Computed values

crystal	space group	method	V/N [Å3/atom]
Zr3Te2	I4/mmm, No. 139	r²SCAN+D4	26